Compound	Case	Method	Remark	Result
reaction Ni(acac)2* → Ni(acac)* + acac* on Al/Ni-terminated NiAl(110) precovered with 21.9 Ni per nm²	1.64 nm² cell, acac: acetylacetonate	harmonic transition-state theory on r2SCAN+rVV10//rev-vdW-DF2	the same calculation in rev-vdW-DF2 missed its lab check on clean surfaces' barriers; may include the slab's own magnetism; only an estimate, as no saddle converged; may be too fast, as any rise to the separated fragments isn't counted	log10 of the reaction probability per collision from the gas (300 °C) 0.0
3C-GaP	Li substitutional on Ga (Li_Ga), net spin 1 μB at charge -1 and 0 μB at charge -2	HSE06 hybrid DFT	from an extrapolated curve; such barriers missed their lab check, and real ones can be far lower	classical capture barrier from the configuration-coordinate curves (electron capture at charge -1) 2.20 eV; classical capture barrier from the configuration-coordinate curves (hole capture at charge -2) 0.19 eV; Marcus capture barrier (hole capture at charge -2) 0.09 eV
adsorbate-free Mo (110) facet	surface Mo atom (bonded to 10 Mo, and to 2 C of the adsorbate; 0.1 Å below the adsorbate-free surface's top heavy atom) beside intact adsorbed Cr(CO)6, coverage 0.89 per nm²	r2SCAN ΔSCF on r2SCAN+rVV10 geometries	its lab check passed, but had no case like this	core-level Mo 3d5/2 binding energy (from the Fermi level, calibrated to one measured line) 227.46 eV; core-level Mo 3d5/2 binding-energy shift (relative to the substrate's own line) -0.43 eV; initial-state part of the Mo 3d5/2 shift (relative to the substrate's own line) -0.41 eV; final-state (screening) part of the Mo 3d5/2 shift (relative to the substrate's own line) -0.02 eV
[V(H2O)6]³⁺ + NH2OH ⇌ [V(NH2OH)(H2O)5]³⁺ + H2O in water	ligand, in any protonation state: hydroxylamine	ωB97M-V/SMD//B3LYP-D4 with no outer waters	this method missed its lab check; the method's mean absolute error on like measurements is 9.3 log units	log10 of the binding constant at 25 °C 8.0; standard Gibbs energy of reaction at 25 °C -45.8 kJ/mol
intermediate in the aqueous cleavage of the Si-O bond of Si(OH)3-OPO(OH)2 (a cluster model of phosphosilicate glass) by water (helped by NH3)	3 further explicit waters, etchant at 1 mol/L, associative path; at this point: adduct	ωB97M-V/SMD//B3LYP-D4	-	Si-O Wiberg bond order (bond to the leaving group) 0.46; intrinsic atomic orbital charge on the central Si 1.88 e; intrinsic atomic orbital charge on the leaving O -0.99 e
Si–Ge bond oxidation in SiH(GeH3)(OH)-GeH3 (SiGe model cluster) by aqueous ClO⁻	3 further explicit waters, etchant at 1 mol/L, one-step oxidation	ωB97M-V/C-PCM//B3LYP-D4	this method missed its lab check; only the oxidant's O transfer was searched, and its Cl transfer may be much faster; ωB97M-V's barriers for Ge and SiGe are far above those from measured etch rates	Gibbs energy barrier at 25 °C (largest rise from the reactants or any minimum reached first) 36.6 kJ/mol; log10 of the Eyring rate per bond in s⁻¹ (25 °C, 1 mol/L of etchant) 6.4
bare (111)-oriented Rh	band of the Mo-F stretch of F bonded to Mo and Rh (mixed with the skeletal bend at Rh bonded to F and 9 Rh; the lower in wavenumber of 2 such; one mode per cell) at the reacting site after the step MoF6 → MoF5* + F*, 1.0 nm² cell	GGA-PBEsol	such values missed their lab check in r2SCAN+rVV10; the product may have lower forms	harmonic wavenumber 385 cm-1
amorphous In-Ga-Zn oxide (In:Ga:Zn = 1:1:2)	O atom (neighbours Ga at 1.86 Å (which has 4 O), Zn at 1.95 Å (4 O), Zn at 1.97 Å (4 O), Zn at 2.00 Å (4 O)), defect-free, quenched sample 7	LAK ΔSCF on r2SCAN geometries	not checked against measurements; a learned potential made the glass	core-level O 1s binding-energy shift (relative to its element's mean in the defect-free film) 0.34 eV
amorphous phase of In-Ga-Zn-O with 2:1:2 cation stoichiometry	In atom (with a share of the trapped electrons; neighbours O at 2.03, 2.16 and 2.19 Å; nearest metal Zn at 2.69 Å; 1.64 Å from the defect) at an O vacancy with one H 3.5 Å away (charge -1; as H on metal; the missing O was bonded to 2 In and 1 Zn; the metals nearest to the vacant site are In at 1.6 Å, Zn at 1.7 Å, Zn at 1.8 Å, In at 3.6 Å and Zn at 4.0 Å)	r2SCAN ΔSCF	not checked against measurements; a learned potential made the glass; metals trap two of the electrons, and in HSE06 such forms are almost never as stable as charge +1; without the cell's charged background, about 0.2 eV higher per unit of positive charge	core-level In 3d binding-energy shift (relative to its element's mean in the defect-free film) 0.08 eV
bare wurtzite ZnO(10-10)	band of the Mo-O stretch of O bonded to Mo and Zn (one mode per cell) at the reacting site after the step MoO2Cl2 → MoO2Cl* + Cl*, 1.3 nm² cell	rev-vdW-DF2	the product may have lower forms	mean length of the stretching bonds 1.760 Å
interstitial Y atom in organosilicate glass (SiCOH) with a single methyl group per Si	Fermi level at mid-gap	PBEsol on r2SCAN geometries	not checked against measurements; the glass is a bond-switching model; a higher charge may be more stable	most stable charge state 1 e
aminated monoclinic HfO2(001) (bridging NH2: 3.8 nm⁻², bridging OH: 3.8 nm⁻²)	O atom (bonded to H and C, and to Hf of the surface; accepting an H bond from N, donating an H bond to O) of intact adsorbed iPrOH, coverage 0.95 per nm²	HSE06 ΔSCF on r2SCAN+rVV10 geometries	not checked against measurements; the surface is metastable, as it has a lower form	core-level O 1s binding-energy shift (relative to O bonded to H and C in gaseous iPrOH) -0.77 eV
wurtzite AlN	complex of a Ga substitutional on Al and a S substitutional on N (Ga_Al–S_N), charge -1, atom: Ga with 3 N at 2.06 to 2.08 Å, 1 S at 2.44 Å and 2 Al at 2.44 to 2.45 Å, part of the defect	r2SCAN ΔSCF	such values missed their lab check, which had only other elements	core-level Ga 2p binding-energy shift (relative to Ga on Al's site at charge 0) -1.73 eV; initial-state part of the Ga 2p shift (relative to Ga on Al's site at charge 0) -1.29 eV; final-state (screening) part of the Ga 2p shift (relative to Ga on Al's site at charge 0) -0.44 eV
O interstitial near the amorphous HfO2/amorphous InGa3Zn2O8 interface	0.7 Å into the amorphous HfO2 from interface 1, bonded to 1 O at charge +2, bonded to 2 Hf + 2 Zn at charge -2	TASK	one site in one model; the glass itself may hold the carrier; includes a wider rearrangement of the stack; not converged with the cell's size; the same calculation in HSE06 missed its lab check	transition level above valence band of amorphous InGa3Zn2O8 (0/-2) 0.97 eV
OH-terminated α-Al2O3(0001) with 15.3 bridging OH nm⁻²	band of the C-C stretch of CH bonded to two C and Ru (mixed with the bend of CH bonded to two C and Ru; C-C stretch of CH2 bonded to two C; the higher in wavenumber of 2 such; one mode per cell) at the reacting site after the step O-H* + Ru(EtCp)2 → O-Ru(EtCp)* + EtCpH, 1.4 nm² cell	GGA-PBEsol	the product may have lower forms	mean length of the stretching bonds 1.442 Å
amorphous oxide of In and Ga in the atomic ratio 2:1	O atom (bonded to 1 In and 2 Ga; 3.77 Å from the defect) at interstitial H (charge -1; as H on metal; nearest metals In at 1.8 Å, In at 2.0 Å, Ga at 2.7 Å, In at 3.5 Å and In at 3.6 Å)	r2SCAN meta-GGA	such values missed their lab check; a learned potential made the glass; usually not the lowest form at this charge; includes a lasting rearrangement of the glass	quadrupole coupling C_Q of ¹⁷O 5.40 MHz; field-gradient asymmetry η 0.43